Simulation summary

Calculations on white tin (Sn) (-1.2% uniaxial strain along [100]) with r2SCAN yield a density of states within about 0.2 eV of the Fermi level of 0.437 states/eV per atom, a mean Fermi velocity of 13.30 10⁵ m/s, a Drude plasma energy (mean over directions) of 9.066 eV, a resistivity times mean free path, ρλ (mean over directions) of 8.713 10⁻¹⁶ Ω m² and a uniaxial stress, positive in tension of -0.326 GPa.
With PBEsol, we obtain for rock-salt ScSe (space group Fm-3m) (-2% biaxial strain in the (001) plane) a lowest optical phonon at the zone centre (negative if imaginary) of 235.4 cm⁻¹.
With HSE06, we obtain for Sr₂AlAsO₆ (space group Fm3̄m, no. 225) (-1% uniaxial strain along [111]) a calculated smallest direct gap of 3.365 eV.
With vdW-DF, we obtain for In5AlN5As (space group P3m1) a density of states within about 0.4 eV of the Fermi level of 0.114 states/eV per atom.